DFT results

Formula & Symmetry & Case & Theory & Remark & Result \\
\hline
amorphous HfO2 with 6.7×10¹⁴ OH/cm² & - & reaction O-H* + Ru(EtCp)2 → O-Ru(EtCp)* + EtCpH (Ru(EtCp)2 = bis(ethylcyclopentadienyl)ruthenium) at a full inhibitor layer of 3-hexyne (bound by hexyne + H* → C6H11*; 2.5 per nm²), less one molecule per cell,, A = 1.19 nm² per cell & rev-vdW-DF2//r²SCAN+rVV10 & not checked against measurements; one patch of a glass that a learned potential made & reaction energy (from the separated reactants to the adsorbed products) 1.49 eV; reaction energy (from the separated reactants to the separated products) 1.94 eV \\
amorphous Ga2O3 & - & O atom (bonded to 3 Ga at 1.86 to 2.02 Å), defect-free quenched configuration #1 & HSE06 on r²SCAN geometries & such values missed their lab check; a learned potential made the glass & quadrupole coupling C_Q of ¹⁷O 4.40 MHz \\
In-Ga-Zn oxide (amorphous, 4:2:3 metal atomic ratio) & - & O atom (neighbours Zn at 1.89 Å (which has 4 O), In at 2.04 Å (5 O), In at 2.05 Å (5 O)), defect-free, melt-quenched sample 3, broadened by 1 eV, energy scale aligned to the experimental peak of ZnO & r²SCAN with a full core hole & such values missed their lab check; a learned potential made the glass & onset of the O K-edge absorption (where the cross-section reaches 0.25 Mb) 531.31 eV; centroid of the O K-edge absorption (over 528 to 548 eV) 538.40 eV; peak energy of the O K-edge absorption (1st of 4 peaks) 533.3 eV; peak energy of the O K-edge absorption (2nd of 4 peaks) 535.3 eV; peak energy of the O K-edge absorption (3rd of 4 peaks) 538.3 eV; peak energy of the O K-edge absorption (4th of 4 peaks) 544.2 eV \\
free-standing (111) slab of polar orthorhombic (Pca21) ZrO2 with 5 cation layers & - & polarization along c, 1 F⁻ adsorbed on the positive surface and 1 H⁺ on the negative surface per 46 Å² cell & LDA on r²SCAN+rVV10 geometries & not checked against measurements & surface energy (mean of both faces, relative to the crystal and free HF at 0 K) 1.03 J/m2; energy relative to the bulk monoclinic (P21/c) phase and free HF at 0 K 333.6 meV per cation; energy of the crystal that it was cut from relative to the bulk monoclinic (P21/c) phase 40.1 meV per cation; energy change from the bare film (per pair of charges put on the faces, taking up HF, negative if favorable) -2.891 eV \\
TiSi2 & Fddd & Ni on Si's site, with a the shortest axis and c the longest & PBEsol & not checked against measurements & formation energy relative to that of Ni's most stable site (extreme Ti-rich limit, where a native defect costs no energy) 0.00 eV; formation energy relative to that of Ni's most stable site (extreme Si-rich limit, where a native defect costs no energy) 3.53 eV; formation energy relative to that of Ni's most stable site (chemical potentials midway between their two extremes) 0.88 eV \\
oxidation of the Ge–Si bond in the SiGe cluster model Ge(SiH3)3-SiH3 by HO2⁻ in water & - & with 3 extra water molecules treated explicitly, 1 mol L⁻¹ etchant, oxidation via a multistep mechanism & ωB97M-V/SMD//B3LYP-D4 & this method missed its lab check; the change with temperature is unreliable; the vibrations don't confirm a saddle; a lower path may exist; ωB97M-V's barriers for Ge and SiGe are far above those from measured etch rates & Gibbs energy barrier at 80 °C (largest rise from the reactants or any minimum reached first) 43.7 kJ/mol; log10 of the Eyring rate per bond in s⁻¹ (80 °C, 1 mol/L of etchant) 6.4 \\
hydroxylated bixbyite Y2O3(111), with 3.1 bridging OH per nm² & - & band of the O-H stretch of OH bonded to three Y (6 modes per cell), 1.9 nm² cell & PBEsol & not checked against measurements & infrared intensity (per cell, field normal to the surface) 66 km/mol \\
reaction Ru(EtCp)(dmpd)* → Ru(cyclo[C(CHCH3)CHCHCHCH])(dmpd)* + H* on Ru(0001) precovered with 3.8 NH per nm² & - & 1.59 nm² cell, dmpd: 2,4-dimethylpentadienyl & harmonic transition-state theory on r²SCAN+rVV10//rev-vdW-DF2 & the same calculation in rev-vdW-DF2 missed its lab check on clean surfaces' barriers; may be too fast, as any rise to the separated fragments isn't counted & log10 of the forward rate constant in s⁻¹ (200 °C) 8.3; log10 of the forward rate constant in s⁻¹ (300 °C) 9.1; log10 of the forward rate constant in s⁻¹ (400 °C) 9.7 \\
the gas-phase dissociative electron attachment e⁻ + CrMe → Cr⁻ + CH3 & - & - & r²SCAN-D4//ωB97X-D3(BJ) & not checked against measurements & thermochemical threshold energy at 0 K 1.50 eV \\
polar o-ZrO2 (Pca2_1) with a cation sublattice that is 12.5% Mo and 6.25% vacant, the vacancies compensating the Mo & - & stress-free, one Zr26Mo4O64 SQS, monodomain, 1 = long axis, 3 = polarization direction with fluorite as the nonpolar reference & PBEsol & not checked against measurements & elastic constant C44 58 GPa; elastic constant C55 35 GPa; elastic constant C66 72 GPa \\
Si3N4(0001) (β phase) covered by NH2 at 6.0 per nm² and NH at 6.0 per nm² & - & etch step (*N)2Si(OH)2 + H2O(g) → (*N)Si(OH)3 + *NH (H2O breaking the Si-N back bond; once the site has reacted with 1 H2O; the site also has a dative bond to *NH2), surface area of 1.50 nm² per cell & r²SCAN+rVV10 & this method missed its lab check on barriers; a higher saddle may lie on the way; a lower path may exist; other bonds change too & reverse barrier 2.00 eV \\
undercoordinated C atom substituting for Si in the topmost layer and bonded only to three C near the boundary between SiO2 and the polar faces of 4H-SiC (model 4) & - & 0.9 Å into the 4H-SiC from interface 1, the Si face, (0001), of 4H-SiC against SiO2, total charge 0, reaction: C• + H2O → C-OH + H & HISS & one path at one site in one model; not checked against measurements & forward barrier 2.62 eV; reverse barrier 1.08 eV; reaction energy (final less initial state) 1.54 eV \\
amorphous SiO2 with 4.1×10¹⁴ OH/cm² & - & pyridine adsorbed, A = 1.45 nm² per cell & optB88-vdW//r²SCAN+rVV10 & not checked against measurements; one patch of a glass that a learned potential made; the slab has a lower form & molecular adsorption energy (negative if bound) -1.32 eV \\
amorphous In-Ga mixed oxide with a molar In-to-Ga ratio of 1:1 & - & O atom (bonded to 2 In and 2 Ga; 3.94 Å from the defect) at interstitial H (charge -1; as a hydroxyl; nearest metals In at 2.4 Å, Ga at 2.5 Å, In at 2.5 Å, In at 2.7 Å and Ga at 3.0 Å) & r2SCAN & not checked against measurements; a learned potential made the glass; metals trap two of the electrons, and in HSE06 such forms are almost never as stable as charge +1; includes a lasting rearrangement of the glass; without the cell's charged background, about 0.2 eV higher per unit of positive charge; with the core hole its sign may differ & initial-state O 1s binding-energy shift (relative to its element's mean in the defect-free film) -0.06 eV; initial-state O 1s binding-energy shift (relative to the same atom without the defect) -0.02 eV \\
bare TiN(100) surface & - & surface Ti atom (bonded to 5 N, and to N of the adsorbate; 0.1 Å below the adsorbate-free surface's top heavy atom) beside reacted N2O (split into N2 (on Ti) and O (on Ti)), adsorbed at an areal density of 0.86/nm² & PBEsol ΔSCF on r²SCAN+rVV10 geometries & its lab check passed, but had no case like this; its calibration, in a metal, may not carry over; other products may be lower & core-level Ti 2p3/2 binding energy (from the Fermi level, calibrated to one measured line) 454.75 eV \\
single Ru adatom on the W(110) surface alloy with 25 at.% Ta in the outermost layer & - & - & r²SCAN+rVV10 & the added element's arrangement is assumed & distance to the nearest W atom (at the easiest hop's saddle) 2.31 Å; height above the clean surface's outermost atom (at the easiest hop's saddle) 1.79 Å; Bader charge (at the easiest hop's saddle) -0.62 e; magnitude of its Hirshfeld spin moment (at the easiest hop's saddle) 0.00 μB \\
the gas-phase dissociative ionization e⁻ + AsOBr2 → AsBr2⁺ + O + 2 e⁻ & - & - & ωB97M-V//ωB97X-D3(BJ) & not checked against measurements & thermochemical threshold energy at 0 K 11.67 eV \\
the reaction Ta(NH2)I* → Ta(HI)(NH)* on N-terminated ε-TaN(10-11) & - & - & rev-vdW-DF2 & this method missed its lab check & activation barrier from the adsorbed reactant 2.43 eV \\
the gas-phase dissociative electron attachment e⁻ + GaBr2 → GaBr⁻ + Br & - & - & ωB97M-V//ωB97X-D3(BJ) & not checked against measurements & thermochemical threshold energy at 0 K 1.14 eV \\
In-Ga-Zn oxide (amorphous, 5:1:3 metal atomic ratio) & - & O atom (bonded to 1 In and 2 Zn; to 2 In and 2 Zn without the defect; 2.81 Å from the defect) at interstitial H (charge -1; as a hydroxyl; nearest metals Zn at 2.4 Å, Zn at 2.5 Å, In at 2.5 Å, In at 2.9 Å and In at 3.3 Å) & LAK on r²SCAN geometries & such values missed their lab check; a learned potential made the glass; it may ionize in a larger cell; metals trap two of the electrons, and in HSE06 such forms are almost never as stable as charge +1; includes a lasting rearrangement of the glass & quadrupole coupling C_Q of ¹⁷O -2.95 MHz \\
CH3CHCH(a) → CH3CCH(a) + H(a) on RhAl(110)-Al/Rh & - & - & harmonic transition-state theory on optB88-vdW//rev-vdW-DF2 & the same calculation in rev-vdW-DF2 missed its lab check on barriers & log10 of the forward rate constant in s⁻¹ (200 °C) 6.9; log10 of the forward rate constant in s⁻¹ (300 °C) 8.0; log10 of the forward rate constant in s⁻¹ (400 °C) 8.8; log10 of the backward rate constant in s⁻¹ (300 °C, per site at unit coverages) 3.5 \\
amorphous In-Zn oxide (In:Zn = 1:3) & - & O atom (bonded to 1 In and 3 Zn; to 1 In and 4 Zn without the defect; 2.96 Å from the defect) at interstitial H (charge -1; as a hydroxyl; nearest metals Zn at 2.2 Å, Zn at 2.3 Å, In at 2.5 Å, In at 2.6 Å and In at 2.6 Å) & LAK on r²SCAN geometries & such values missed their lab check; a learned potential made the glass; it may ionize in a larger cell; metals trap two of the electrons, and in HSE06 such forms are almost never as stable as charge +1; includes a lasting rearrangement of the glass & quadrupole coupling C_Q of ¹⁷O 2.02 MHz \\
amorphous SiOCN (hydrogen content 11 at.%, cell composition Si40O40N18C10H14) & - & one CO2 molecule & transition-state theory on r²SCAN on r²SCAN+rVV10 geometries & not checked against measurements; the glass is a bond-switching model; may hold only below about 10^3 Pa; for the intact gas, which may also react with the glass; uncertain by an order of magnitude or more; a real film may be far more permeable & log10 of the permeability in mol/(m s Pa) (dilute gas, 25 °C, median over 5 cells) -33.0 \\
NH3 on clean Ge(111)-(2×2) with adatoms and rest atoms & - & molecular adsorption, coverage 0.60 nm⁻² & rev-vdW-DF2//r²SCAN+rVV10 & the same calculation in r2SCAN+rVV10 missed its lab check; a bond of the surface opens & adsorption energy (negative if bound) -0.48 eV \\
aluminum at the [1-10] tilt Σ11 (113) symmetric coincidence-site-lattice grain boundary in FCC Cu & - & areal solute density 1/0.85 nm⁻² & PBEsol & the same calculation in r2SCAN missed its lab check & segregation energy from a substitutional site in bulk Cu (negative if bound) (most stable site) -0.12 eV \\
zinc-blende GaAs & F-43m & interstitial Ti, with the pure elements as reservoirs & r²SCAN with HSE06 band edges & a lower state may be missing; not checked against measurements & formation energy with Fermi level in mid gap 1.46 eV; most stable charge with Fermi level in mid gap 1 e \\
gaseous Pt(CO)4⁺ & - & doublet, cation of: tetracarbonylplatinum & ωB97X-D3(BJ) & - & zero-point energy 0.849 eV \\
pair of neutral Co atoms in vacuum & - & Φ = V/V_C, with V_C the bare-nucleus Coulomb repulsion, lowest electronic state found & scalar-relativistic r²SCAN & not checked against measurements; r2SCAN's free Co atom has a configuration that isn't the lowest in CCSD(T) & screening function (1.4 Å apart) 0.000807; screening function (1.5 Å apart) 0.000363; screening function (1.6 Å apart) 7.3e-05; screening function (1.8 Å apart) -0.000250; screening function (2 Å apart) -0.000386 \\
amorphous In-Zn mixed oxide with a molar In-to-Zn ratio of 1:1 & - & In atom (bonded to 6 O at 2.06 to 2.38 Å), defect-free quenched configuration #1 & r²SCAN with semicore states & such values missed their lab check, which had only other elements; a learned potential made the glass; the sign means little, as η is near 1 & quadrupole coupling C_Q of ¹¹⁵In -78 MHz \\
the gas-phase dissociative electron attachment e⁻ + ZnH(OMe) → Zn(OMe)⁻ + H & - & - & B2GP-PLYP-D3(BJ)//ωB97X-D3(BJ) & not checked against measurements & thermochemical threshold energy at 0 K 1.73 eV \\
gas-phase dissociative electron attachment e⁻ + AsH2(SMe) → AsH2 + SMe⁻ & - & - & B2GP-PLYP-D3(BJ)//ωB97X-D3(BJ) & not checked against measurements & thermochemical threshold energy at 0 K 0.69 eV \\
metal-insulator-metal structure with W(110) electrodes and an amorphous Al2O3 dielectric & - & O atom (bonded to 3 Al at 1.78 to 1.88 Å; 5.2 Å into the amorphous Al2O3 from the electrode's outer plane) in a stack & LAK ΔSCF on r²SCAN geometries & atoms' shifts narrowly missed their lab check; one small model of the interface; the stack has a lower, rebuilt form; the oxide's binding energies are probably too high & core-level O 1s binding energy (from the Fermi level, calibrated to one measured line) 532.65 eV \\